Simulation summary

1. MoCo3Si3Ge (space group No. 1): r2SCAN meta-GGA density of states N(E) averaged over approximately E_F ± 0.4 eV 0.723 states/eV per atom, formation energy referenced to the R3 phases of MoCo3Si4 and MoCo3Ge4 26.95 meV/atom
2. 1T-hafnium(IV) telluride (space group No. 164), neutral Hf vacancy (V(Hf)), 27-atom simulation cell: r2SCAN+D3(BJ) density of states N(E) averaged over approximately E_F ± 0.4 eV 0.363 states/eV per atom
3. Sc4PdAu2Ga (space group No. 166), Zn-for-Ga substitution (Zn(Ga)), 1 of 4 replaced: DFT-LDA density of states N(E) averaged over approximately E_F ± 0.4 eV 0.786 states/eV per atom
4. Fe4CoNi11 (space group No. 12), neutral Ni vacancy (V(Ni)) (site 2 of 5), 48-atom simulation cell: GAM density of states N(E) averaged over approximately E_F ± 0.4 eV 0.758 states/eV per atom, spin polarization near the Fermi level -63.35 %, net magnetic moment of the simulation cell (spin only) 62.08 Bohr magnetons, largest on-site spin moment 3.072 Bohr magnetons
5. DyFe4Cu3O12 (space group No. 204), neutral Cu vacancy (V(Cu)), 40-atom simulation cell: DFT (PBEsol) density of states N(E) averaged over approximately E_F ± 0.4 eV 0.764 states/eV per atom, spin polarization near the Fermi level -52.46 %, net magnetic moment of the simulation cell (spin only) 23.52 Bohr magnetons, largest on-site spin moment 4.919 Bohr magnetons
6. V2CrCo (space group No. 123): BEEF-vdW density of states N(E) averaged over approximately E_F ± 0.4 eV 0.996 states/eV per atom, spin polarization near the Fermi level 25.53 %, largest on-site spin moment 0.921 Bohr magnetons
7. PtSnNb2S8, neutral Pt-on-Nb antisite defect (Pt(Nb)) (site 2 of 2) in a sheet, 36-atom simulation cell: optB88-vdW density of states N(E) averaged over approximately E_F ± 0.4 eV 0.270 states/eV per atom
8. alpha-ditantalum carbide (space group No. 164), Si-for-C substitution (Si(C)), 1 of 9 replaced: HSE06 hybrid DFT density of states N(E) averaged over approximately E_F ± 0.4 eV 0.215 states/eV per atom
9. MgZr4InC2 (space group No. 187), Si-for-In substitution (Si(In)), 1 of 4 replaced: DFT-LDA density of states N(E) averaged over approximately E_F ± 0.4 eV 0.545 states/eV per atom
10. ScZr5N6 (space group No. 12): HSE06 hybrid DFT density of states N(E) averaged over approximately E_F ± 0.4 eV 0.239 states/eV per atom
11. Fe6Ga2N (space group No. 123), vanadium-for-Fe substitution (12-fold site), 1 of 24 replaced: DFT (PBEsol) (remark: doubtful) density of states N(E) averaged over approximately E_F ± 0.4 eV 0.959 states/eV per atom, spin polarization near the Fermi level -19.94 %, net magnetic moment of the simulation cell (spin only) 28.97 Bohr magnetons, largest on-site spin moment 2.364 Bohr magnetons
12. AlB2-type VB2 (space group P6/mmm): HSE06 hybrid DFT density of states N(E) averaged over approximately E_F ± 0.4 eV 0.286 states/eV per atom
13. Nb6SnPb (space group No. 200): AM05 density of states N(E) averaged over approximately E_F ± 0.4 eV 1.197 states/eV per atom
14. Ti2RuPt5 (space group No. 55), neutral Ti-on-Ru antisite defect (Ti(Ru)), 32-atom simulation cell: r2SCAN+SOC density of states N(E) averaged over approximately E_F ± 0.4 eV 0.542 states/eV per atom
15. SrPd2Bi2 (space group No. 2), neutral Pd self-interstitial (Pd(i)), 30-atom simulation cell: r2SCAN meta-GGA density of states N(E) averaged over approximately E_F ± 0.4 eV 0.439 states/eV per atom
16. Fe7B3 (space group No. 186): DFT (PBEsol) density of states N(E) averaged over approximately E_F ± 0.4 eV 0.894 states/eV per atom, spin polarization near the Fermi level -10.09 %, largest on-site spin moment 1.796 Bohr magnetons
17. Pt3In2 (space group No. 194): DFT-LDA (remark: doubtful) density of states N(E) averaged over approximately E_F ± 0.4 eV 0.225 states/eV per atom
18. Fe3RhSb8 (space group No. 10): r2SCAN meta-GGA density of states N(E) averaged over approximately E_F ± 0.4 eV 0.434 states/eV per atom, spin polarization near the Fermi level -39.27 %, largest on-site spin moment 1.433 Bohr magnetons
19. La2AuSb4 (space group P-4m2): DFT (PBEsol) density of states N(E) averaged over approximately E_F ± 0.4 eV 0.471 states/eV per atom
20. Ti3Ge (space group No. 139), Sn-for-Ge substitution (Sn(Ge)), 1 of 9 replaced: DFT (PBEsol) density of states N(E) averaged over approximately E_F ± 0.4 eV 1.152 states/eV per atom
21. Hf2ZrNb2S10 (space group No. 156), neutral S vacancy (V(S)) (site 9 of 10), 45-atom simulation cell: rVV10 density of states N(E) averaged over approximately E_F ± 0.4 eV 0.326 states/eV per atom
22. NiAs-type ScTe (space group P63/mmc), Bi substituting for Sc, 1 in 18: BEEF-vdW density of states N(E) averaged over approximately E_F ± 0.4 eV 0.870 states/eV per atom
23. CaLa3In12 (space group P4/mmm), neutral In interstitial, 32-atom cell: r2SCAN meta-GGA density of states N(E) averaged over approximately E_F ± 0.4 eV 0.449 states/eV per atom
24. BaAg2CuF8 (space group I-4), neutral Cu interstitial, 24-atom cell: r2SCAN meta-GGA (remark: doubtful) density of states N(E) averaged over approximately E_F ± 0.4 eV 0.239 states/eV per atom, spin polarization near the Fermi level -14.37 %, net magnetic moment of the simulation cell (spin only) 3.001 Bohr magnetons